Calculated properties

ωB97M-V/SMD//B3LYP-D4 predicts that the second transition state in the aqueous cleavage of the Ge-Si bond of GeH(SiH3)2-SiH3 (a cluster model of SiGe) by F⁻ with NH4⁺ (3 further explicit waters, etchant at 1 mol/L, its parts already together, direct path with no adduct; at this point: H transfer) has a partial charge on the central Ge from IAO population analysis of 0.48 e and a q$_{IAO}$(leaving Si) of -0.08 e. ωB97M-V/SMD//B3LYP-D4 predicts that the intermediate in the aqueous cleavage of the Ge-Ge bond of Ge(GeH3)3-GeH3 (a cluster model of germanium) by water (helped by NH3) (3 further explicit waters, etchant at 1 mol/L, direct path with no adduct; at this point: with the bond broken and a new group on the center) has a partial charge on the central Ge from IAO population analysis of 0.42 e, a q$_{IAO}$(leaving Ge) of -0.40 e and a Wiberg bond order (WBO) of the new germanium–oxygen bond of 0.70.